Simulation summary

hexagonal ordered W₀.₇₅Mo₀.₂₅S₂ [P6̄m2], under biaxial strain of +2.25% in the (0001) plane | CHGNet 0.3.0+D3(BJ) (machine-learned potential) | volume: 18.1 Å3/atom
tetragonal ordered AlAs₀.₅Sb₀.₅ [P4/mmm], at a pressure of 1 GPa | DFT (LDA) | volume: 20.1 Å3/atom